TaIn$_3$ (P4/mmm, no. 123) by PBE (remark: doubtful: it includes the strain energy of another functional's geometry) -> mixing energy relative to Ta and In in the Im$\bar{3}$m structure 326.4 meV atom⁻¹
Ta$_5$In$_3$ (Im$\bar{3}$m, no. 229) by PBEsol (remark: doubtful: the cell and its end members may not have kept one structure) -> mixing energy relative to Ta and In in the Im$\bar{3}$m structure 271.3 meV atom⁻¹
TaIn (Pm$\bar{3}$m, no. 221) by revPBE (remark: doubtful: it includes the strain energy of another functional's geometry) -> mixing energy relative to Ta and In in the Im$\bar{3}$m structure 589.4 meV atom⁻¹